Simulation summary

Q: What does B3LYP give for Pb substituting for Sc (9-fold site) in ScSbSeTe2 (Cm) (1 in 6) (remark: doubtful)?
A: The total magnetic moment per cell is 1 Bohr magnetons.

Task: estimate the GGA-PBE result for the neutral Ge self-interstitial in phenacite-type germanium nitride (28-atom cell) (remark: doubtful).
Answer: total magnetic moment per cell 0.389 Bohr magnetons and maximum local spin moment 0.287 Bohr magnetons

Task: estimate the GGA-PBE result for a F-for-O substitution (4-fold site) in Sc3PO7 (R3m) (3.57% F) (remark: doubtful).
Answer: total magnetic moment per cell 0.000 Bohr magnetons and maximum local spin moment 0.000 Bohr magnetons

Q: What does mBJ give for a neutral Ge-on-Ti antisite (site 2 of 2) in GeTi2VO8 (Cmm2) (24-atom cell)?
A: The total magnetic moment per cell is 2 Bohr magnetons and the maximum local spin moment is 0.884 Bohr magnetons.

Task: estimate the WC result for a neutral H interstitial in rocksalt lithium chloride (32-atom cell).
Answer: total magnetic moment per cell 1 Bohr magnetons and maximum local spin moment 0.427 Bohr magnetons

Q: What does LDA give for a Co-for-Ag substitution in RbAgO (I4/mmm) (1 in 12) (remark: doubtful)?
A: The total magnetic moment per cell is 2 Bohr magnetons.

Q: What does PBE+D3(BJ) give for a Fe-for-Mo substitution (site 2 of 4) in ordered MoS0.75Se0.5Te0.75 (P3m1) (1 in 12) (remark: doubtful: the moment doesn't fit the electron count, so bands are partly filled on this k-mesh)?
A: The total magnetic moment per cell is 1.638 Bohr magnetons and the maximum local spin moment is 1.264 Bohr magnetons.

Task: estimate the vdW-DF-C09 result for O substituting for N (next to 6 Al) in ScAl3N4 (Pm-3m) (25% O) (remark: doubtful).
Answer: total magnetic moment per cell 0.000 Bohr magnetons and maximum local spin moment 0.000 Bohr magnetons

Task: estimate the GGA-PBEsol result for an In-for-Ti substitution (site 3 of 3) in TiSiC2 (P3m1) (1 in 9) (remark: doubtful).
Answer: total magnetic moment per cell 0.247 Bohr magnetons and maximum local spin moment 0.006 Bohr magnetons

Task: estimate the r²SCAN result for a neutral As vacancy (site 6 of 7) in Ga4Al3As7 (R3m) (56-atom cell) (remark: doubtful: the moment doesn't fit the electron count, so bands are partly filled on this k-mesh).
Answer: total magnetic moment per cell 0.778 Bohr magnetons and maximum local spin moment 0.064 Bohr magnetons

Task: estimate the LDA result for the neutral O self-interstitial in As2FeAlO6 (R3m) (40-atom cell).
Answer: total magnetic moment per cell 20 Bohr magnetons and maximum local spin moment 4.108 Bohr magnetons

Q: What does r²SCAN+D3(BJ) give for a neutral Hf vacancy (site 1 of 2) in Hf2TiVO8 (P1) (36-atom cell)?
A: The total magnetic moment per cell is 1 Bohr magnetons and the maximum local spin moment is 0.714 Bohr magnetons.

Q: What does SCAN give for the neutral B self-interstitial in cristobalite-type boron phosphate (I-4) (30-atom cell)?
A: The total magnetic moment per cell is 1 Bohr magnetons and the maximum local spin moment is 0.361 Bohr magnetons.

Q: What does r²SCAN give for a W-for-Nb substitution in ordered LiTa0.5Nb0.5O3 (R3) (1 in 4) (remark: doubtful)?
A: The total magnetic moment per cell is 0.333 Bohr magnetons and the maximum local spin moment is 0.118 Bohr magnetons.

Q: What does vdW-DF-cx give for a Te-for-Cl substitution in cesium hafnium chloride (Fm-3m) (1 in 24)?
A: The total magnetic moment per cell is 1 Bohr magnetons and the maximum local spin moment is 0.826 Bohr magnetons.

Task: estimate the PBE0 result for a neutral S-on-Mo antisite (next to 6 Se) in MoSSe (P-6m2) (24-atom cell) (remark: doubtful).
Answer: total magnetic moment per cell 0.500 Bohr magnetons and maximum local spin moment 0.468 Bohr magnetons